According to LDA + Kubo-Greenwood on PBEsol geometries, a random distribution of Mg on the W sublattice of W in Im-3m, No. 229 (3.0 per 100 lattice sites, atoms at rest, averaged over directions) (remark: spin-orbit coupling, which is left out, would probably raise it) has a residual electrical resistivity of 19.3 uOhm cm and a ratio of residual resistivity ρ_0 to defect content of 6.4 μΩ cm per % of sites.
At the PBEsol + Kubo-Greenwood level, amorphous Ru50Ta50 (a-Ru50Ta50) (melt-quenched, atoms at rest) (remark: the same calculation in r2SCAN missed its lab check on glasses; a learned potential made the glass) shows a residual electrical resistivity of 142 uOhm cm.
At the r2SCAN + Kubo-Greenwood on PBEsol geometries level, a random distribution of Cl on the Mo sublattice of Mo in Im-3m, No. 229 (12.0 per 100 lattice sites, atoms at rest, averaged over directions) (remark: many defects may have changed form on relaxing) shows a residual electrical resistivity of 92.7 uOhm cm and a ratio of residual resistivity ρ_0 to defect content of 7.7 μΩ cm per % of sites.
According to PBEsol + Kubo-Greenwood, amorphous Co50Ti50 (a-Co50Ti50) (melt-quenched, begun with parallel moments, atoms at rest, two spin channels in parallel) (remark: this method missed its lab check on glasses; spin mixing could raise it; a learned potential made the glass) has a residual electrical resistivity of 172 uOhm cm.
According to PBEsol + Kubo-Greenwood, vacancies created by randomly removing Hf atoms in Hf2Si (hafnium silicide) in I4/mcm, No. 140 (6.2 per 100 lattice sites, or 9% of the Hf sites, atoms at rest, averaged over directions) (remark: not fully relaxed) has a residual electrical resistivity of 150 uOhm cm and a ratio of residual resistivity ρ_0 to defect content of 24 μΩ cm per % of sites.
At the r2SCAN + Kubo-Greenwood on PBEsol geometries level, a random distribution of W on the Al sublattice of Cu-Al compound CuAl2 in I4/mcm, No. 140 (2.9 per 100 lattice sites, or 4% of the Al sites, atoms at rest, averaged over directions) shows a residual electrical resistivity of 48.7 uOhm cm and a ratio of residual resistivity ρ_0 to defect content of 17 μΩ cm per % of sites.
According to r2SCAN + Kubo-Greenwood on PBEsol geometries, randomly placed In atoms on Ta sites in Ta in Im-3m (3.0 per 100 lattice sites, atoms at rest, averaged over directions) has a residual electrical resistivity of 19.8 uOhm cm and a ratio of residual resistivity ρ_0 to defect content of 6.6 μΩ cm per % of sites.
At the r2SCAN + Kubo-Greenwood on PBEsol geometries level, a random distribution of Mg on the Si sublattice of NiSi (nickel silicide) in Pnma, No. 62 (3.1 per 100 lattice sites, or 6% of the Si sites, atoms at rest, averaged over directions) (remark: over 15% unsure, as the sampled cells differ) shows a residual electrical resistivity of 23.8 uOhm cm and a ratio of residual resistivity ρ_0 to defect content of 7.6 μΩ cm per % of sites.